DFT results

Crystal, Space group, Method, Remark, Energy of mixing from Li3TaO4 and Na3TaO4 in the C2/m structure [meV/atom]
NaLi2TaO4, C2/m, DFT-LDA, doubtful: the cell and its end members may not have kept one structure, 30.86
Li1 Na2 O4 Ta1, #8, HSE06 hybrid DFT, doubtful: it includes the strain energy of another functional's geometry, 21.89